Simulation summary

compound  theory  298 K reaction enthalpy [eV]
the reaction Ru(C2H5)Cp(CO)2(g) + 71/12 O3(g) → Ru(s) + 9 CO2(g) + 13/4 H2(g) + 7/4 H2O(g)  CCSD(T) with measured sublimation enthalpies  -47.72